First-principles data

trigonal Ru2MgBa3O9 (#164); DFT (r2SCAN); rms displacement at 298 K (Ba, c) 0.071 Å; rms displacement at 298 K (Ba, perpendicular to c) 0.071 Å; rms displacement at 298 K (Mg, c) 0.072 Å; rms displacement at 298 K (Mg, perpendicular to c) 0.073 Å; rms displacement at 298 K (Ru, c) 0.051 Å; rms displacement at 298 K (Ru, perpendicular to c) 0.052 Å